Computed values

r2SCAN+rVV10 run on Sr₂AlSiP in P2₁/m finished: C11 = 66.1 GPa, C12 = 21.8 GPa, C13 = 25.8 GPa, C22 = 112 GPa, C23 = 20.2 GPa, C33 = 60.5 GPa
r2SCAN+rVV10 run on In₄Sn₂Bi₅ in C2/m finished: formation enthalpy = 0.07 eV per atom
r²SCAN run on La4Ag3Au in Pmm2 finished: optical reflectivity R at 450 nm = 41 %, optical reflectivity R at 550 nm = 53 %, optical reflectivity R at 633 nm = 65 %, optical reflectivity R at 650 nm = 66 %
r²SCAN run on YbHfP₂ in R3̄m finished: minimum Hf–P interatomic distance = 2.64 Å, minimum Yb–P interatomic distance = 2.77 Å
r²SCAN run on CaLaRu₂Sn₂ in P4mm finished: electric field gradient Vzz at Ca = -0.47 ×10²¹ V/m², asymmetry parameter η of the Ca EFG tensor = 0.00, Ca NQCC (absolute value) = 0.459 MHz, Ca NQR frequency ν_NQR (highest line) = 0.098 MHz, electric field gradient Vzz at La = -2.25 ×10²¹ V/m², asymmetry parameter η of the La EFG tensor = 0.00
r²SCAN run on Ag₂Zn₂Al₃ in P2₁/c finished: ε2^inter(3 eV) = 10, ε2^inter(5 eV) = 2.7
r²SCAN run on CuNiFe2Cr8S16 in R3m finished: per-atom electron population of the occupied Cu(3d) states = 9.7, VBM-referenced center of mass of the occupied Cu 3d partial DOS = -1.99 eV, per-atom electron population of the occupied Ni(3d) states = 8.6, VBM-referenced center of mass of the occupied Ni 3d partial DOS = -1.98 eV, per-atom electron population of the occupied Fe(3d) states = 6.2, VBM-referenced center of mass of the occupied Fe 3d partial DOS = -4.26 eV
r²SCAN run on Cu₆MgS₆ in R3̄m finished: wavelength at the reflectance minimum = 710 nm, reflectance at the local minimum of the reflection spectrum = 8 %